First-principles data

Q: What does r2SCAN give for Sr2CaRuO6 in Fm-3m, cubic (remark: not the ground state)?
A: The density of states within about 0.4 eV of the Fermi energy is 0.308 states/eV per atom, the electron spin polarization in an energy window around EF is 95.34 %, the G_VRH is 45.45 GPa, the VRH-averaged elastic modulus E is 121.9 GPa, the single-crystal elastic constant C11 is 249.1 GPa and the single-crystal elastic constant C12 is 66.65 GPa.

Task: estimate the r2SCAN result for neutral Mg on the Cu site (MgCu) (site 1 of 2) in MgCu6Al in P-6m2, hexagonal (24-atom cell).
Answer: density of states within about 0.4 eV of the Fermi energy 0.294 states/eV per atom

Task: estimate the MS-PBEl result for I substituting for Se (4-fold site) in CuSe in Cmcm (1 in 18).
Answer: density of states within about 0.4 eV of the Fermi energy 0.380 states/eV per atom

Task: estimate the r2SCAN result for neutral Rh on the Au site (RhAu) in Nb6RhAu in Pm-3, cubic (32-atom cell).
Answer: density of states within about 0.4 eV of the Fermi energy 0.965 states/eV per atom

Q: What does r2SCAN give for the neutral Ar interstitial (Ar_i) in La2Ir4CoAs3 in P-4m2, tetragonal (30-atom cell)?
A: The density of states within about 0.4 eV of the Fermi energy is 0.469 states/eV per atom, the electron spin polarization in an energy window around EF is -15.08 %, the total magnetic moment per cell is 6.359 μ_B and the largest local spin magnetic moment μ_spin is 2.090 μ_B.

Task: estimate the LDA result for Ni3PtCu12 in Im-3m, cubic.
Answer: density of states within about 0.4 eV of the Fermi energy 0.680 states/eV per atom

Q: What does LDA give for Ca3LaTi4O12 in Pm?
A: The density of states within about 0.4 eV of the Fermi energy is 0.204 states/eV per atom.

Q: What does MS-B86bl give for a neutral S vacancy (VS) (next to 3 Sn) in WSn3S4Se4 in R3m, rhombohedral (48-atom cell)?
A: The density of states within about 0.4 eV of the Fermi energy is 0.263 states/eV per atom.

Q: What does PBEsol give for AgAu3GeSb3 in Pm-3m, cubic?
A: The density of states within about 0.4 eV of the Fermi energy is 0.461 states/eV per atom.

Q: What does HSE06 give for Y4PtGa12 in Im-3m, cubic?
A: The density of states within about 0.4 eV of the Fermi energy is 0.194 states/eV per atom.

Q: What does PBEsol give for a neutral Cs vacancy (VCs) in Cs2TaBr6 in Fm-3m, cubic (36-atom cell)?
A: The density of states within about 0.4 eV of the Fermi energy is 0.750 states/eV per atom.

Task: estimate the PBEsol result for a neutral Ag vacancy in AgNiPtO4 in Imma (28-atom cell).
Answer: density of states within about 0.4 eV of the Fermi energy 0.273 states/eV per atom, electron spin polarization in an energy window around EF 64.98 %, total magnetic moment per cell 3 μ_B and largest local spin magnetic moment μ_spin 0.623 μ_B